Within DFT (PBEsol), Pb3Sn2S2Se3 [R3m] is found to have a volume of 26.5 Å³ per atom.